adsorbate-free Ru(0001), reaction TiCl4 → TiCl3* + Cl* (dissociative adsorption), 1.01 nm² cell / RPBE//r²SCAN+rVV10 (remark: not checked against measurements; other bonds change too) / reaction energy from separated reactants to product: -0.94 eV
amorphous InGaZnO4 of low density (5.24 g/cm³), O atom (neighbours Zn at 1.97 Å (which has 4 O), Zn at 2.05 Å (4 O), In at 2.09 Å (5 O), Zn at 2.13 Å (4 O); 3.0 Å from the defect) at an O vacancy holding two H (charge 0; as two H on metals; the missing O was bonded to 1 In, 1 Ga and 1 Zn; nearest metals Ga at 1.7 Å, Zn at 1.8 Å, In at 2.7 Å, Zn at 2.8 Å and In at 3.5 Å) / DFT (r2SCAN) (remark: not checked against measurements; a learned potential made the glass; with the core hole its sign may differ) / initial-state O 1s core-level binding energy shift relative to the O average in the defect-free film: -0.01 eV / initial-state chemical shift of the O 1s XPS binding energy from the same atom's defect-free value: -0.27 eV
Si₀.₅Ge₀.₅(100)-(2×1) slab with every dimer atom bonded to a single H, etch step H2O2(g) → H2O (near the surface, with no covalent bond to it) + O (on its neighbour Si and a further Si), with the surface's Si-Si parted (the first reaction of H2O2 near the Ge-Si back bond of (*Si)2(*SiH)GeH), at a site where one Si atom starts bonded to Si at 2.35, Ge at 2.38, Ge at 2.40, Ge at 2.41 Å, 1.22 nm² cell / rev-vdW-DF2//r²SCAN+rVV10 (remark: not checked against measurements; one random arrangement of the alloy) / pre-reaction adsorption energy, negative for a bound state: -0.27 eV / reaction energy relative to the separated reactants: -4.76 eV
polar o-phase (Pca21) ZrO₂ (111) film with 5 layers of metal ions and vacuum on both sides, polar axis c, with 1 × (NH2⁻ added on the positive face and H⁺ added on the negative face) per 46 Å² cell / PBEsol on r²SCAN+rVV10 geometries (remark: not checked against measurements) / γ_surf (mean of both faces, relative to the crystal and free NH3 at 0 K): 1.00 J/m2 / ΔE vs. bulk m-phase (P21/c) and free NH₃ at 0 K: 339.4 meV per cation / bulk energy difference ΔE, parent phase minus monoclinic (P21/c) phase: 52.3 meV per cation / total-energy change per pair of compensating surface charges, relative to the bare film, with NH₃ consumed (negative if favored): -1.633 eV
gaseous RhCp(CO), name: carbonyl(cyclopentadienyl)rhodium / PBE0-D3(BJ)//ωB97X-D3(BJ) (remark: not checked against measurements) / vertical detachment energy of the anion: 1.77 eV
4H-silicon carbide, vacancy on the Si sublattice adjacent to O incorporated on the C sublattice, on the hexagonal site of C and the quasi-cubic site of Si, net spin 1 μB at charge +1 and 2 μB at charge 0 / HSE06 + one-dimensional multiphonon theory (remark: may be a broken-symmetry spin state; other routes probably dominate; such values missed their lab check badly, and real capture can be far faster) / σ_p (direct multiphonon, 300 K, q = 0): 1.2e-19 cm² / σ_p (direct multiphonon, 150 K, q = 0): 1.1e-19 cm² / σ_p (direct multiphonon, 450 K, q = 0): 1.9e-19 cm² / direct multiphonon rate coefficient for hole capture at T = 300 K into the defect with initial charge q = 0: 1.1e-12 cm³/s / apparent activation energy E_σ for hole capture at charge 0, from the cross-section near 300 K: 0.02 eV
oxidation of GeH(SiH₃)(OH)–SiH₃ (SiGe model cluster) at the Ge–Si bond by CH3COOOH(aq), 3 further explicit waters, etchant at 1 mol/L, an alternative to the lowest path found, one-step oxidation / LC-ωPBE-D3(BJ)/SMD//B3LYP-D4 (remark: this method missed its lab check; ωB97M-V's barriers for Ge and SiGe are far above those from measured etch rates) / activation free energy at 25 °C (largest rise from the reactants or any earlier minimum): 99.1 kJ/mol
alpha-GeSe in Pnma, As on Se's site, in the growth that favours it most, with chemical potentials relative to the elements of -0.16 eV for As and -0.45 eV for Se / r²SCAN+rVV10 with HSE06 band edges (remark: not checked against measurements) / ΔE_f(q = +1) with the Fermi energy at the VBM: 1.30 eV / ΔE_f(q = 0) with the Fermi energy at the VBM: 1.27 eV / ΔE_f(q = -1) with the Fermi energy at the VBM: 1.32 eV / defect formation energy with E_F halfway between the VBM and CBM: 0.64 eV
solid Ru(C5Me5)(C11H11) (C11H11 has SMILES Cc1ccc(C)[c-]2cccc12), molecular crystal, space group P21/c, 4 formula units per primitive cell / rev-vdW-DF2 / mean Ru–C bond distance: 2.190 Å / min. intermol. C-H dist.: 2.63 Å / shortest intermolecular H···H distance: 2.22 Å / shortest intermolecular C···C distance: 3.42 Å
amorphous indium gallium zinc oxide with an atomic ratio of In:Ga:Zn = 3:1:2, O atom (bonded to 3 In and 1 Zn; 2.83 Å from the defect) at an O vacancy holding one H (charge +1; as H on metal; the missing O was bonded to 3 In; nearest metals In at 2.0 Å, In at 2.3 Å, In at 2.5 Å, Zn at 3.6 Å and In at 3.7 Å) / LAK on r²SCAN geometries (remark: such values missed their lab check; a learned potential made the glass) / ¹⁷O QCC (C_Q): -2.36 MHz
fluorinated silica glass (SiOF) at 7 at.% F (simulated as Si₃₆F₈O₆₈), reaction Si-O + HCl → Si-Cl + H-O of one molecule with one Si-O bond, at one 1.59 Å bond picked as typical, with the attacked Si bonded to 1 F and 3 O, and the leaving O to 2 Si at an angle of 153° to the bond, at the transition state / r²SCAN+rVV10 (remark: the glass is a bond-switching model; the attacked bond doesn't fully break) / distance between the attacked Si and the leaving O: 1.79 Å / distance between the attacked Si and the Cl of the molecule: 2.31 Å / distance between the attacking molecule's chlorine and the transferring hydrogen: 2.17 Å / internuclear distance r from the migrating H to the leaving-group O: 1.00 Å
adsorbate-free α-Al₂O₃(0001), ordered monolayer of the phosphonic acid C6H7O3P (R-PO(OH)2 → RPO3H* + H*, R = phenyl, H* on a surface anion), 2.56 molecules per nm², 1 per cell / optB88-vdW on rev-vdW-DF2 geometries (remark: this kind of calculation missed its lab check; such changes were mostly too negative; protons moved, so the layer isn't quite the equation's product; includes a rearrangement of the surface) / Φ_coated − Φ_uncoated (step in E_vac at zero band bending): -0.55 eV
elementary step *Al(Me-amd)I2 → *Al(Me-amd)I + *I on NiAl(110) (Al/Ni-terminated), Me-amd: N,N'-dimethylacetamidinate / rev-vdW-DF2 (remark: an earlier saddle may be higher) / Al-I bond length in the transition state (breaking bond): 3.19 Å / magnitude of the imaginary vibrational wavenumber at the saddle point, slab kept rigid: 32 cm⁻¹ / net QTAIM charge on the adsorbate in the transition state: 0.14 e
gaseous GeMe2F2 / PBE0-D3(BJ) / central-atom-to-ligand Ge-C distance: 1.919 Å / central-atom-to-ligand Ge-F distance: 1.733 Å / partial charge on the central Ge from IAO population analysis: 1.56 e / net atomic charge of the central germanium atom by Bader partitioning: 2.11 e
gas-phase reaction CoEt(CO)4 → CoEt(CO)3 + CO / ωB97M-V//PBE0-D3(BJ) (remark: this method missed its lab check) / bond-breaking enthalpy at 298 K: 84.1 kJ/mol / reaction Gibbs energy, Δ_rG, at T = 298 K and p = 1 bar: 40 kJ/mol / reaction Gibbs energy, Δ_rG, at T = 500 K and p = 1 bar: 9 kJ/mol / reaction Gibbs energy, Δ_rG, at T = 700 K and p = 1 bar: -21 kJ/mol
the reaction CH3OH* → CH2OH* + H* on Al/Co-terminated CoAl(110) / harmonic transition-state theory on rev-vdW-DF2 (remark: this method missed its lab check on barriers) / log10 k_f(200 °C) in s⁻¹: 6.4 / log10 k_f(300 °C) in s⁻¹: 7.3 / log10 k_f(400 °C) in s⁻¹: 8.0 / log₁₀(k_−1/s⁻¹), reverse step, per site with θ = 1 for each reacting adsorbate, T = 300 °C: 3.3 / log10 of the reactive sticking coefficient at 300 °C: -3.5